Simulation summary

crystal, case, method, remark, core-level O 1s binding-energy shift (relative to its element's mean in the defect-free film) [eV]
amorphous In-Ga-Zn oxide (In:Ga:Zn = 1:1:2), "O atom (neighbours Ga at 1.86 Å (which has 4 O), Zn at 1.91 Å (4 O), In at 2.13 Å (3 O); 3.41 Å from the defect) at an O vacancy (charge 0; the missing O was bonded to 1 In, 1 Ga and 2 Zn; nearest metals In at 1.5 Å, Zn at 2.2 Å, Zn at 2.3 Å, Ga at 2.7 Å and Zn at 3.5 Å)", r²SCAN ΔSCF, not checked against measurements; a learned potential made the glass, -0.47